Calculated properties

LaTa7O19 (P-6c2) / HSE / computed band gap 4.8 eV
TiGeTe4 (Cmc21) / HSE / computed band gap 0.6 eV
Ca7PbTi8O24 (I-4m2) / HSE / computed band gap 3.5 eV
Ba2CdO3 (C2/c, no. 15) / HSE / computed band gap 3.5 eV
TlPrS2 (R-3m, no. 166) / HSE (remark: 4f levels left out) / computed band gap 2.3 eV
Ba2Ag2Te3 (C2/m, no. 12) / HSE / computed band gap 1.9 eV
ZnSb2Te4 (R-3m, no. 166) / HSE / computed band gap 0.2 eV
potassium diselenide (K2Se2) (P-62m, no. 189) / r2SCAN+rVV10 / computed band gap 1.0 eV
Zn3MnS4 (P3m1, no. 156) / HSE / computed band gap 3.4 eV
HfPd4In3 (I4/mmm, no. 139) / r²SCAN / computed band gap 0.0 eV
Cu2CdGeTe2S2 (C2, no. 5) / HSE / computed band gap 1.1 eV
Bi2Ge2O7 (C2/m, no. 12) / an optimally tuned hybrid with spin-orbit coupling / computed band gap 3.4 eV
Cd4OS3 (Pmn2_1, no. 31) / evGW0 / computed band gap 2.1 eV
Li2CuSb (F-43m, no. 216) / HSE / computed band gap 0.9 eV
Ca7MgTi8O24 (I-4m2, no. 119) / HSE / computed band gap 3.9 eV
Ag2SiTe2Se (Cmc2_1, no. 36) / HSE / computed band gap 1.1 eV
Cs2PdBi2 (Cmcm) / HSE / computed band gap 1.0 eV
NaHoTe2 (R-3m) / HSE (remark: 4f levels left out) / computed band gap 1.8 eV
Sr2CrMoO6 (C2/m) / r2SCAN+U / computed band gap 0.8 eV
Cu16Cd8Sn7SiTe32 (I-42m) / HSE / computed band gap 0.8 eV
BiGeTe3 (R-3, no. 148) / HSE / computed band gap 1.0 eV
Cu32O (Pm-3m), no spin / r²SCAN / computed band gap 0.0 eV
ScAlN2 (Pna2_1, no. 33) / HSE / computed band gap 4.3 eV
chalcopyrite CaGeN2 / HSE06+D3 / computed band gap 4.3 eV